| formula | space group | case | method | remark | result |
|---|---|---|---|---|---|
| methylated amorphous SiO2 as a model for SiOCH, with 2.8 Si–CH3 nm⁻² and 1.4 OH nm⁻² | - | reaction O-H* + Ru(EtCp)(dmpd) → O-Ru(EtCp)* + Hdmpd (Ru(EtCp)(dmpd) = (2,4-dimethylpentadienyl)(ethylcyclopentadienyl)ruthenium) at a full inhibitor layer of bis(dimethylamino)dimethylsilane (bound by SiMe2(NMe2)2 + H* → SiC4H12N* + C2H7N; 0.7 per nm²), slab cell with a surface area of 1.45 nm² | HSE06-D3(BJ)//r2SCAN+rVV10 | not checked against measurements; one patch of a glass that a learned potential made; the slab may have a lower form; the top may be a constrained point on the way into the layer | TS energy relative to separated reactants 1.17 eV; inhibitor-induced shift in transition-state energy (inhibited minus uninhibited surface, each at its best site) 0.83 eV |
| gas-phase dissociative electron attachment e⁻ + TiCp → Ti⁻ + Cp | - | - | CCSD(T)//ωB97X-D3(BJ) | not checked against measurements; a ground state's spin is unsure | 0 K thermochemical threshold energy 3.70 eV |
| the aqueous cleavage of the Sn-O bond of Sn(OH)3-OSi(OH)3 (a cluster model of a silicate of Sn) by HF with H3O⁺ | - | 3 further explicit waters, etchant at 1 mol/L, its parts already together, a path on which the metal first binds the new group | LC-ωPBE-D3(BJ)/SMD//B3LYP-D4 | this method missed its lab check; in ωB97M-V/SMD it lies below a neighboring minimum, so is no barrier from that side; includes the metal's uptake of water; the metal may hold too few waters; forms with a further bridge, which can be much lower, were left out | free energy of the second transition state (2 hydrogen transfers) with respect to the isolated reactants at 25 °C -61.1 kJ mol⁻¹ |
| iridium (Ir) | No. 225 | substitutional Ru (RuIr) | r2SCAN | - | ΔV_rel, 216-site supercell -0.8 Å³; shortest defect–Ir distance 2.71 Å; Bader charge on the Ru point-defect atom 0.38 e |
| the aqueous cleavage of the Si-Ge bond of Si(OH)3-GeH3 (a cluster model of SiGe) by F⁻ | - | 3 further explicit waters, etchant at 1 mol/L, associative path | LC-ωPBE-D3(BJ)/SMD//B3LYP-D4 | this method missed its lab check | ΔGPC relative to isolated reactants (T = 25 °C) -55.5 kJ mol⁻¹ |
| non-crystalline Si3N4 with 4.3 surface NH2 and 4.3 surface NH per square nanometer | - | reaction N-H* + Hf(NEtMe)4 → N-Hf(NEtMe)3* + HNEtMe (Hf(NEtMe)4 = tetrakis(ethylmethylamido)hafnium) at a full inhibitor layer of acetylacetone (enol) (bound by Hacac + NH2* → C5H7O2* + NH3; 3.4 per nm²), less one molecule per cell,, 1.16 nm² supercell, gas pressure 10 Pa | transition-state theory on r2SCAN+rVV10 | not checked against measurements; crowded by its periodic images; from a constrained structure, not a true saddle; its edge-sharing tetrahedra may be unusually reactive; one patch of a glass that a learned potential made; the slab has a lower form; with estimated vibrations | Arrhenius activation energy for reaction from the adsorbed state (250 °C) 2.60 eV; base-10 logarithm of the Arrhenius A factor for reaction from the adsorbed precursor state in s⁻¹ at 250 °C 13.1; decadic logarithm of the rate coefficient in s⁻¹ for reaction out of the adsorbed state at 250 °C -11.9 |
| MoF6 on clean NiSi(010) (Pnma setting, b the shortest axis) | - | molecular adsorption, coverage 0.89 nm⁻² | r2SCAN+rVV10 | partly dissociated, with a bond stretched by over 18%; the thin slab distorts; the surface is metastable, as it has a lower form; at best metastable, as a reacted form is lower in r2SCAN+rVV10 | energy cost of deforming the surface to its adsorbed geometry 0.16 eV; adsorbate contribution to the deformation energy 3.37 eV; adsorbate-surface interaction energy E_int at the adsorbed geometry -7.08 eV; nonlocal correlation contribution to the adsorption energy (dispersion) -0.33 eV |
| ZnMe2 adsorbed on amorphous InGaZnO4 with 6.9 OH per nm² | - | coverage 0.86 per nm², intact | r2SCAN+rVV10 | one small patch, and a learned potential made the glass; the surface is metastable, as it has a lower form | energy cost of deforming the surface to its adsorbed geometry 0.12 eV; adsorbate contribution to the deformation energy 0.20 eV; adsorbate-surface interaction energy E_int at the adsorbed geometry -1.34 eV; nonlocal correlation contribution to the adsorption energy (dispersion) -0.36 eV |
| a free-standing (111) film of 3 cation layers cut from polar orthorhombic (Pca21) HfO2 | - | polar axis c, with 1 × (OH⁻ added on the positive face and H⁺ added on the negative face) per 45 Å² cell | HSE06 on r2SCAN+rVV10 geometries | not checked against measurements; sensitive to the arrangement of H | vacuum level difference between the polar faces (positive minus negative) 0.42 eV; change in ionization potential relative to the bare film (from the bulk VBM, averaged over both surfaces) -0.58 eV |
| W in place of one Ta atom 1.2 Å below the Si-terminated TaSi2(10-12) surface | - | - | r2SCAN+rVV10 on rescaled rev-vdW-DF2 geometries | the same calculation in rev-vdW-DF2 missed its lab check on pure metals | substitutional formation energy E_form (W supplied by solid tungsten, Ta removed to solid tantalum) 0.64 eV; energy of segregation from the corresponding site 4.2 Å deep to this site (negative if favorable) -0.01 eV |
| slab model of the orthorhombic Pca21 ZrO2 (100) surface (free-standing, 6 cation layers) | - | polar axis c, 1×2 cell, bare, doped with 2 N for O and 1 O vacancy per 51 Å² cell, dopants in the second cation layer | PBEsol on r2SCAN+rVV10 geometries | the same calculation in r2SCAN+rVV10 missed its lab check; the doped film is only metastable; the doped film is only metastable with the dopants in the middle | seg. energy w.r.t. film centre (negative = favourable) -0.234 eV per N |
| acac adlayer on Al/Ir-terminated IrAl(110) | - | 1.79 nm² cell, acac: acetylacetonate | rev-vdW-DF2 | not checked against measurements | integral formation energy per adsorbate at 3.9 nm⁻² coverage, vs. CH4(g), H2O(g) and H2(g) 4.62 eV; integral formation energy per adsorbate at 4.5 nm⁻² coverage, vs. CH4(g), H2O(g) and H2(g) 4.85 eV |
| Mo(110) bearing 3.6 terrace Br per nm² | - | etch step *MoBr2 + *Br → MoBr3(g) (the Mo is an adatom, and takes Br from the terrace), A = 1.12 nm² per surface cell | r2SCAN+rVV10 | other bonds change too; the open-shell product is less sure | ΔE_ZPE for the reaction to the separated products -0.03 eV |
| isolated neutral Zr–Ag diatomic system | - | lowest electronic state found, relative to the separated-atom limit | scalar-relativistic Hartree-Fock | not checked against measurements | interatomic potential energy U(r) at r = 2.2 Å 1.746 eV; interatomic potential energy U(r) at r = 2.4 Å 0.500 eV |
| F dopant at the O site of amorphous In-Ga-O with cation ratio In:Ga = 1:5 | - | on a host O site, original nearest neighbours Ga (1.87 Å), Ga (1.94 Å) and In (2.16 Å) | HISS | a learned potential made the glass; not checked against measurements; one site in one model | V_O filling energy per ½F2 (charge 0 vacant, +1 occupied, εF at the CBM, negative if energy is released) -3.98 eV; V_O filling energy per ½F2 (charge +2 vacant, +1 occupied, εF at the CBM, negative if energy is released) -5.63 eV |
| rutile tin dioxide | - | interstitial Ag (Ag_i) | DD-RSH-CAM | a lower state may be missing; this method missed its lab check on levels | zero-phonon line for hole capture in charge state +1 2.19 eV; structural relaxation energy after a defect of charge +1 captures a hole 1.47 eV; average vibrational quantum for hole capture by a center of charge +1 46 meV; ΔEb (classical, nonradiative hole capture, q = +1) 0.09 eV |
| gaseous tBuI | - | name: tert-butyl iodide | binary-encounter-Bethe (BEB) theory on Hartree-Fock orbitals with an ωB97M-V threshold | not checked against measurements | electron-impact total ionization cross section (TICS) at 70 eV 16.1 Å²; electron-impact total ionization cross section (TICS) at 100 eV 15.3 Å²; electron-impact total ionization cross section (TICS) at 200 eV 11.7 Å²; electron-impact total ionization cross section (TICS) at 500 eV 6.65 Å²; electron-impact total ionization cross section (TICS) at 1000 eV 3.98 Å² |
| atomic Si adsorbed on Ni(111) | - | - | r2SCAN+rVV10//rev-vdW-DF2 | the same calculation in rev-vdW-DF2 missed its lab check | energy of formation from SiH4(g) and H2(g) -0.66 eV |
| Si–Br bond scission by HF2⁻(aq) in the SiH2(SiH3)–Br cluster representing a halogen-etched Si surface | - | associative pathway, 3 additional explicit waters, etchant concentration 1 mol/L | ωB97M-V/C-PCM//B3LYP-D4 | this method missed its lab check; the change with temperature is unreliable; rough, as its top isn't a saddle | log10 of the reaction rate per bond in 1/s from the Eyring equation at 80 °C with 1 M etchant 6.3 |
| SiH3 adlayer on the Rh(211) surface | - | lateral cell area: 1.07 nm² | rev-vdW-DF2 | at best metastable in rev-vdW-DF2 | φ (coverage 0.9 nm⁻²) 5.06 eV; average QTAIM (Bader) charge per adsorbate at 0.9 nm⁻² 0.66 e |
| indium zinc oxide (amorphous, 1 In per 1 Zn) | - | O atom (bonded to 1 In and 3 Zn; 2.89 Å from the defect) at an O vacancy (charge +2; the missing O was bonded to 1 In and 3 Zn; nearest metals Zn at 2.3 Å, Zn at 2.3 Å, Zn at 2.5 Å, In at 2.5 Å and Zn at 3.0 Å) | r2SCAN | such values missed their lab check; a learned potential made the glass | ¹⁷O QCC (C_Q) 2.21 MHz; quadrupole asymmetry parameter η 0.89 |
| slab model of the monoclinic Hf0.5Zr0.5O2 (-111) surface (P21/c, free-standing, 6 cation layers) | - | Hf and Zr in alternate planes, bare, doped with 2 Y for Hf and 1 O vacancy per 44 Å² cell, dopants in the second cation layer | r2SCAN+rVV10 | not checked against measurements; includes a move of the O vacancy to the surface; the k-mesh can miss a band edge | ionization energy of the surface near the dopants 6.04 eV; IP (far surface) 6.82 eV; depth of the conduction band minimum below the vacuum level of the face near the dopants 2.17 eV; electron affinity (E_vac − EC), far face 2.95 eV; calculated band-gap energy (counting any surface states) 3.87 eV |
| gaseous Ga(NCO)2 | - | name: bis(isocyanato)gallium | B2GP-PLYP-D3(BJ)//ωB97X-D3(BJ) | not checked against measurements | vertical ionization energy 9.02 eV; IE_ad 7.99 eV; E(neutral) − E(anion) with both at the neutral equilibrium geometry 2.45 eV; EA_ad 3.17 eV; anion vertical electron detachment energy (VEDE) 3.84 eV |
| F2 adsorbed on the clean, buckled-dimer Si(100)-p(2×2) surface | - | coverage 0.85 per nm², reacted: split into 2 × F (on Si), 1 F-F bond opened | RPBE-D3//r2SCAN+rVV10 | the same calculation in r2SCAN+rVV10 missed its lab check | reactive adsorption energy from the gas (negative if exothermic) -8.82 eV |